crystal & symmetry & theory & rigidity modulus [GPa] & modulus of elasticity in tension [GPa] \\
\hline
PtMg₂Ge & P6₃/mmc, no. 194 & r²SCAN & 55 & 140 \\
In₂Ba₄Te₂Se₅ & P4/mbm, no. 127 & r2SCAN+rVV10 & 18 & 46 \\
Bi₂SeS₂ & Pnma, no. 62 & r2SCAN+rVV10 & 17 & 43 \\
Zr2PtSi2 & C2/m & r²SCAN & 77 & 201 \\
Rh₂Sr₃Sb₃ & Cmcm, no. 63 & r2SCAN+rVV10 & 31 & 79 \\
HfTaN & P-3m1 & r²SCAN & 143 & 358 \\
W₄Cu₃LiO₁₆ & P1, no. 1 & r²SCAN & 55 & 139 \\
Pt5CdAs & P4/mmm & r²SCAN & 64 & 174 \\
CuMg₃Sc₄ & Im3̄m, no. 229 & r²SCAN & 44 & 106 \\
Y₆Te₅Se & C2/m, no. 12 & r²SCAN & 31 & 79 \\
perovskite MoCaO₃ & - & GGA-PBEsol & 76 & 201 \\
Hf₂YN₃ & P3̄m1, no. 164 & r²SCAN & 170 & 412 \\
Zn₃RhBa₃ & C2/m, no. 12 & r²SCAN & 11 & 28 \\
Sn₂Hf₅ & Cmcm, no. 63 & r²SCAN & 43 & 115 \\
Hg3ZnS4 & P-43m & r2SCAN+rVV10 & 17 & 46 \\
Cu₇SrO₁₂ & Im3̄, no. 204 & r²SCAN & 78 & 206 \\